DFT results

Q: What does SevenNet-0 (machine-learned potential) give for Ag4Y3SbO4S4 [I4mm]?
A: The volume is 17.3 Å³/atom.